{"formula": "SiBiTe3", "case": "neutral Si-on-Bi antisite in a sheet, 30-atom cell", "xc": "DFT-PBEsol", "remark": "doubtful", "WF [eV]": 4.75}
{"formula": "ScIBr", "sg": "P2_1/m, no. 11", "case": "isolated sheet, 2L", "xc": "r²SCAN+D3(BJ)", "WF [eV]": 3.27}
{"formula": "IrAg2Zn8(0 0 1) surface", "sg": "Immm, no. 71", "case": "thickness t = 5.7 Å", "xc": "DFT-PBEsol", "WF [eV]": 4.13}
{"formula": "Au5Ag2In3(0 0 1) surface", "sg": "C2/c, no. 15", "case": "thickness t = 5.2 Å", "xc": "HISS", "WF [eV]": 4.30}
{"formula": "NbMnIrAl(1 1 0) surface", "sg": "F-43m, no. 216", "case": "thickness t = 8.6 Å", "xc": "DFT-PBEsol", "WF [eV]": 4.70}
{"formula": "MnPdP(1 0 0) surface", "sg": "P4/nmm, no. 129", "case": "thickness t = 7.3 Å", "xc": "HSE12s", "WF [eV]": 4.28}
{"formula": "CoCu3Al5(1 0 0) surface", "sg": "I-4m2, no. 119", "case": "thickness t = 4.0 Å", "xc": "DFT-HSE06", "remark": "doubtful", "WF [eV]": 4.51}
{"formula": "Ta3Mo(1 0 0) surface", "sg": "Pmma, no. 51", "case": "thickness t = 6.9 Å", "xc": "DFT-HSE06", "WF [eV]": 4.89}